Calculated properties

Task: estimate the RPBE on r2SCAN geometries result for Zr impurity in Al1 Os1 in Pm-3m, cubic (rich limits from the elemental reference phases or the onset of spontaneous vacancy formation, neglecting secondary compound phases) (remark: the same calculation in r2SCAN missed its lab check; this route is in doubt).
Answer: equilibrium activation energy for diffusion by the Os vacancy mechanism, relative to its most stable site (Os-rich limit) 4.95 eV, activation energy for Al-vacancy-mediated diffusion at equilibrium under Os-rich conditions, referenced to the most stable site 5.57 eV, activation energy for Os-vacancy-mediated diffusion at equilibrium under Al-rich conditions, referenced to the most stable site 3.21 eV and equilibrium activation energy for diffusion by the Al vacancy mechanism, relative to its most stable site (Al-rich limit) 6.73 eV